Calculated properties

Sn6Ge5Si (P3m1), Vac(Ge)^× (site 1 of 5), 36-atom cell, μi = μi(pure element); PET-MAD-S 1.6 (machine-learned potential); defect formation energy: 0.74 eV
V2MoSi (Ama2), Va(Si)^×, supercell size: 32 atoms; DFT (r2SCAN); density of states within about 0.4 eV of the Fermi level: 0.880 states/eV per atom
RbLiZnTe2 (I-4m2); DFT (r2SCAN); mean electron mass: 0.20 electron masses
W4Mo4Cr (Fmmm), (010)-oriented surface, 4.7 Å thin film; DFT (r2SCAN); surface energy: 3.61 J/m²
NdH3O3 (P6_3/m), Vac(Nd)^×, supercell size: 28 atoms; OFR2; density of states within about 0.4 eV of the Fermi level: 0.435 states/eV per atom; spin polarisation near the Fermi level: 81.09 %; net spin moment of the cell: 6 μB; largest spin moment on one atom: 1.924 μB
ordered Cs0.5K0.25Rb0.25InO (P1); DFT (LDA); volume: 24.1 Å³ per atom
YSO (Cmce), O(i)^×, supercell size: 36 atoms; RS-DDH; theoretical widest gap near the Fermi level: 2.605 eV; theoretical gap between filled and empty levels: 2.605 eV
InAl2N3 (Imm2), (100) surface, 9.6 Å film; DFT (r2SCAN); electron affinity: 3.73 eV
CrCuAl (P4/nmm), Ga substituting for Al, 1 in 8; BEEF-vdW; density of states within about 0.4 eV of the Fermi level: 0.479 states/eV per atom
NbV4W5 (P4/mmm), (110)-oriented surface, 8.7 Å thin film; vdW-DF2; density of states within about 0.2 eV of the Fermi level: 0.927 states/eV per atom
IrPd3 (I4/mmm), O(i)^×, supercell size: 32 atoms; SG4; density of states within about 0.4 eV of the Fermi level: 1.383 states/eV per atom
FeCuO3 (R-3), Vac(O)^×, 40-atom cell, μi = μi(pure element); DFT (r2SCAN) (remark: not the ground state); defect formation energy: 2.22 eV
Ga4BP5 (R3m); optB86b-vdW; mean electron mass: 0.24 electron masses
La2AgCu, slab model of the (110) surface, approximately 8 Å thick; DFT (r2SCAN); density of states within about 0.2 eV of the Fermi level: 1.043 states/eV per atom
La4PdAg3 (P4/mmm), (110)-oriented surface, 7.9 Å thin film; PET-OMat-S (machine-learned potential); surface energy: 0.64 J/m²
Hf3Au2CuAl3 (P-62m), (10-10) surface, 5.8 Å film; hybrid DFT (HSE06) (remark: doubtful: it includes the strain energy of another functional's geometry); surface energy: 2.11 J/m²
SrSnO3 (Imma), Si substituting for Sn, 8.33% Si; B3LYP+SOC; theoretical widest gap near the Fermi level: 3.317 eV; theoretical gap between filled and empty levels: 3.317 eV [measured: SrSnO3 (Pnma): optical gap 3.88 eV (298 K, direct allowed transition, undoped, UV-visible absorption)]
zincite (zinc oxide), Co(Zn), 1 out of 24; DD-r2SCANH (remark: doubtful); theoretical widest gap near the Fermi level: 2.872 eV [measured: undoped ZnO (P63mc): band gap 3.35 eV (300 K)]
Hf4Zr3C7 (R-3m), Zr(Hf)^× (site 1 of 2), 42-atom cell, μi = μi(pure element); MS-B86bl (remark: doubtful: it includes the strain energy of another functional's geometry); defect formation energy: 0.14 eV
CdHgZn5Te7 (R3m), Hg(Zn)^× (site 1 of 5), supercell size: 42 atoms; DFT-PBEsol; theoretical widest gap near the Fermi level: 0.426 eV; theoretical gap between filled and empty levels: 0.426 eV
In2Ga4P3Sb3 (P3m1), Vac(P)^× (next to 1 Ga and 3 In), supercell size: 48 atoms; HISS (remark: doubtful); net spin moment of the cell: 0.000 μB; largest spin moment on one atom: 0.022 μB
YB2C (Pbam); PET-OMAD-S (machine-learned potential); energy of formation: -0.60 eV per atom
Sc3S2 (R-3m), (11-20)-oriented surface, 3.6 Å thin film; hybrid DFT (HSE06); density of states within about 0.2 eV of the Fermi level: 0.915 states/eV per atom
ZrNb2N3 (P-6m2), neutral N vacancy (site 2 of 3), 48-atom cell, from the pure elements; DFT (r2SCAN); defect formation energy: 3.22 eV